Simulation summary

[r2SCAN] Ba3 O5 Si1 in P-43m, no. 215 (remark: without LO-TO splitting): highest Γ-point phonon frequency = 858 cm^-1
[r2SCAN] La1 N1 O2 Ti1 in I212121, no. 24 (remark: has imaginary modes; without LO-TO splitting): highest Γ-point phonon frequency = 859 cm^-1
[r²SCAN+U] Mg1 O8 V4 in Pm, no. 6 (remark: without LO-TO splitting): highest Γ-point phonon frequency = 712 cm^-1
[r2SCAN] YPt5Al2 in I4/mmm (remark: without LO-TO splitting): highest Γ-point phonon frequency = 353 cm^-1